Simulation summary

sulfur interstitial at the Σ75 asymmetric grain boundary (3 -4 0)/(2 -11 10) in face-centered cubic copper, misorientation angle 52.2°, position 1 in the MLIP stability order of 62 sites (most stable = 1), coverage of 1.04 solute atoms per nm²
functional: GGA-PBEsol
remark: not checked against measurements; the solute changed the boundary's structure
segregation energy, E_seg = E(segregated) − E(most stable site in bulk Cu): -1.04 eV